Zn<sub>6</sub>Hg<sub>2</sub>S<sub>6</sub>TeSe in Imm2, #44, -0.8% equibiaxial strain in (001)
functional: DFT-HSE06
m<sub>e</sub>*: 0.15 m_0

Ag<sub>2</sub>B<sub>2</sub>SSe<sub>3</sub> in P1, #1, ordered P1 structure with 50% unlike-atom pairs
functional: DFT-HSE06
ρ: 5.768 g/cm3
avg. NN distance r<sub>NN</sub>: 2.147 Å
lattice parameter a: 5.699 Å
lattice parameter b: 5.939 Å
cell parameter along the c axis: 10.13 Å